Computed values

3C-carborundum by DFT-PBE → energy relative to the R3m structure 0.57 meV/atom